DFT results

At the r2SCAN meta-GGA level, InGaZnO$_{4}$ (R3m) containing 3.1×10²¹ cm⁻³ of Ta_Zn defects (25% of Zn sites) (crystal with Ga and Zn in separate layers, periodic array of neutral dopants, at the undoped r2SCAN lattice, site symmetry m) (remark: not checked against measurements; another form is close in energy, and other methods may prefer it) shows a mean Δa/a$_{0}$ (free cell) of 1.459 %, a fractional change in the c lattice constant if the supercell were relaxed of 2.009 %, a relative change in lattice parameter perpendicular to c at zero stress of 1.184 %, a dopant-induced linear strain normalized to dopant density of 4.76 Å^3 and a calculated energy gap change attributable purely to doping-induced lattice strain of -0.183 eV.
According to HSE06 on r²SCAN geometries, an In atom (bonded to 5 O; 2.86 Å from the defect) at an O vacancy (charge +2; the missing O was bonded to 2 In and 2 Zn; nearest metals Zn at 2.2 Å, Zn at 2.7 Å, In at 2.9 Å, Ga at 3.1 Å and Ga at 3.1 Å) in a-In–Ga–Zn–O with cation ratio In:Ga:Zn = 3:1:1 (remark: such values missed their lab check, which had only other elements; a learned potential made the glass) has a ¹¹⁵In quadrupolar coupling constant C_Q of 190 MHz.
According to DFT (PBEsol), the exchange of a solute Ir atom with a neighboring Ru vacancy in hexagonal elemental ruthenium (Ru) (P6$_{3}$/mmc) (2.64 Å jump with fractional vector 0.33, 0.67, 0.5) (remark: not checked against measurements) has a forward hop barrier of 2.75 eV.
At the RPBE at r²SCAN's lattice level, a nearest-neighbor N$_{O}$–Sr$_{Hf}$ pair in monoclinic ordered Hf$_{0.5}$Zr$_{0.5}$O$_{2}$ (Pc) (polar orthorhombic phase, Hf and Zr in alternate (001) planes, charge 0, at a 3-fold site of O, C1 symmetry) shows a nitrogen–oxygen bond distance in the defect center of 1.399 Å.
At the detailed balance with unit sticking on r²SCAN+rVV10//rev-vdW-DF2 level, TaBr4 adsorbed on N-terminated ε-TaN(10-11) (remark: the same calculation in rev-vdW-DF2 missed its lab check on binding energies; some starts fell apart, so it may be short-lived) shows a log10 of the rate constant for desorption in s⁻¹ at 200 °C of -41.5, a log10 of the rate constant for desorption in s⁻¹ at 300 °C of -31.1 and a log10 of the rate constant for desorption in s⁻¹ at 400 °C of -23.8.
At the r2SCAN meta-GGA level, an O atom (bonded to 2 In and 1 Ga; 3.94 Å from the defect) at an O vacancy (charge 0; the missing O was bonded to 2 In and 1 Zn; nearest metals In at 1.8 Å, In at 1.8 Å, Zn at 2.9 Å, Zn at 3.4 Å and Ga at 3.6 Å) in amorphous InGaZnO$_{4}$ (remark: not checked against measurements; a learned potential made the glass; with the core hole its sign may differ) shows an initial-state O 1s binding energy relative to the average for oxygen in the defect-free film of 0.01 eV and a defect-induced initial-state shift in the O 1s binding energy of the same atom of 0.08 eV.
According to r²SCAN+rVV10//rev-vdW-DF2, CH$_{2}$N(ads) → CH$_{2}$(ads) + N(ads) on Si-terminated NiSi$_{2}$(111) (remark: not checked against measurements) has a surface reaction energy ΔE, each adsorbate in its own cell of 1.14 eV.
According to dielectric-dependent range-separated hybrid r²SCAN, an interstitial Ti atom located within the sheet of suspended monolayer InSe has a favored charge state with the Fermi energy at the gap centre of 1 e, a most positive thermodynamically stable charge of 2 e and a most negative stable charge state of -1 e.